| Formula | Space group | Method | Result |
|---|---|---|---|
| Cs6AgPb8 | R-3 | r²SCAN+rVV10 | formation energy from the elements -0.28 eV per atom |
| LaThN2Br | P2/m | Boltzmann equation in r²SCAN+rVV10 | orientation-averaged phonon thermal conductivity at 300 K from r²SCAN Boltzmann transport calculations 6.91 W m⁻¹ K⁻¹ |